Si by GFN1-xTB (tight binding) => B_0 84 GPa; vs experimental value: bulk modulus = 98.8 GPa (isothermal)
Al₂IrTa (I4̄m2, tetragonal), +1.2% [110] uniaxial strain by revTPSS => DOS at E_F 0.569 states/eV per atom, Fermi velocity averaged over the Fermi surface 3.452 10⁵ m/s
Zn₂CdS₃ (P3m1, trigonal), (0001) biaxial strain, ε = +1.2% by DFT-LDA => computed VBM–CBM gap 1.41 eV
Ni₅Pt₄Fe₂Mn (Pmmm, orthorhombic) by r2SCAN meta-GGA => computed VBM–CBM gap 0.00 eV
ScGe₂SbS₅, sheet, +1% equibiaxial in-plane strain by GGA-PBE (remark: doubtful) => CBM depth below vacuum 5.61 eV
TiRuBa₂O₆ (P4/mmm, tetragonal) by SevenNet-l3i5 (machine-learned potential) => E_f -2.40 eV atom⁻¹
Sn₂PbSrO₆ (P4/mmm, tetragonal) by MACE-MPA-0 (machine-learned potential) => second-order elastic constant C44 76.47 GPa, isotropic Poisson ratio (VRH) 0.256, polycrystalline longitudinal elastic wave velocity v_l 5.766 km s⁻¹, polycrystalline shear wave velocity 3.300 km s⁻¹, Debye temperature (elastic) 454.1 K
AlTlCu (Fmmm, orthorhombic) by GGA-PBEsol => volume 19.1 Å3/atom
GaB4P5 (Cm), +2.4% shear strain between [001] and [010] by GFN1-xTB (tight binding) => computed lowest direct band-gap energy E_dir 1.216 eV
ZnAgZrC₂ (I4̄m2, tetragonal), under 6 GPa pressure by DFT-LDA (remark: without LO-TO splitting) => ω_max(Γ) 716 cm⁻¹
Ir5NiGe3Si3 (Imm2) by SevenNet-l3i5 (machine-learned potential) => volume 15.0 Å3/atom
TaTiC₂ (Pmmn, orthorhombic), +1.6% [100] uniaxial strain by WC => density of states within about 0.2 eV of the Fermi energy 0.305 states/eV per atom
AlGaRb₆O₆ (Cm, monoclinic), (001) biaxial strain, ε = -3.6% by GGA-PBE => energy relative to the unstrained structure 7.465 meV/atom, average of the two in-plane principal stresses (tension taken as positive) -1.495 GPa
W₂GeSi₃ (Cmmm, orthorhombic), -3% [100] uniaxial strain by GGA-PBE => density of states within about 0.4 eV of the Fermi energy 0.178 states/eV per atom
TiO₂-II, +1% [001] uniaxial strain by PET-MAD-S 1.6 (machine-learned potential) (remark: without LO-TO splitting) => ω_max(Γ) 796 cm⁻¹; vs experimental value: unstrained TiO2 (rutile, P42/mnm): highest zone-centre phonon = 826 cm⁻¹ (B2g, highest Raman-active mode)
Cu₂Sc (I4/mmm, tetragonal), under 10 GPa pressure by GGA-PBEsol => min. optical phonon freq. at Γ (imag. as negative) 191.6 cm⁻¹
Ta3VW2N6 (Pmm2), +1.5% biaxial strain in the (001) plane by r2SCAN meta-GGA => longest N–X distance (X = first-shell neighbor) 2.241 Å, ε_⊥ (normal to the (001) plane) -0.824 %
Ti4Co7Ge6 (Im-3m) by MACE-MPA-0 (machine-learned potential) => E_f -0.51 eV atom⁻¹
GaIn₄P₂Sb₃ (R3m, rhombohedral) by GGA-PBE => min. optical phonon freq. at Γ (imag. as negative) 27.50 cm⁻¹
LiFeSnO4 (Imma) by PBE+U => volume 11.9 Å3/atom
Ga₃AsSb₂ (Imm2, orthorhombic) by BLYP => volume 30.1 Å3/atom
TiZrPb₂O₆ (P4/mmm, tetragonal), relaxed from Pmmm by LAK => volume 13.7 Å3/atom
InScN₂ (P4/mmm, tetragonal) by MS2 => computed VBM–CBM gap 0.60 eV
NaLiTaVO6 (R3) by DFT-LDA => electron band mass 2.35 mₑ